Computed values

Task: estimate the r2SCANh result for Cu$_{2}$MoO$_{4}$ in I4$_{1}$/amd.
Answer: net magnetic moment μ 0.00 μ_B/atom

Task: estimate the the study of adsorption in HSE06+D4 (starting from r2SCAN+rVV10's structures) result for the (100) face of NiPSe in Pbcn (slab: large).
Answer: E$_{ads}$ of CO (HSE06+D4) -0.18 eV

Task: estimate the r2SCAN+U result for Sr3Ca2V3O13 in P-1.
Answer: theoretical electronic band gap 2.54 eV

Q: What does r²SCAN give for La$_{2}$Pb$_{5}$Sn$_{3}$ in Cmmm?
A: The rigidity modulus is 17 GPa and the Young's modulus is 46 GPa.

Task: estimate the r2SCAN+rVV10 result for hexagonal SrNiO$_{3}$ in P6$_{3}$/mmc.
Answer: net magnetic moment μ 0.00 μ_B/atom

Task: estimate the r²SCAN result for the (110) face of FeGa$_{4}$ in Im-3m.
Answer: vacuum work function 4.19 eV

Q: What does HSE06 give for Ba$_{4}$As$_{2}$Se in I-42d?
A: The theoretical minimum direct energy gap is 1.84 eV and the theoretical E$_{g}$^SOC is 1.75 eV.

Q: What does r²SCAN give for La$_{4}$IrCu$_{2}$Si$_{3}$HCl in R3m?
A: The ΔE$_{f}$ is -0.98 eV atom⁻¹.

Task: estimate the r2SCAN+rVV10 result for the (001) face of Ba$_{4}$Y$_{2}$O$_{5}$ in P4/mmm.
Answer: vacuum work function 2.40 eV

Q: What does r²SCAN give for PdAg$_{2}$Se in Cmcm?
A: The V/N is 18.5 Å^3/atom.

Task: estimate the RPBE result for the (10-12) surface of NiAs-type CrSb in P63/mmc.
Answer: E$_{ads}$(N) from RPBE 0.36 eV

Task: estimate the r²SCAN result for Ti12V2Mo2N15 in Immm.
Answer: net magnetic moment μ 0.04 μ_B/atom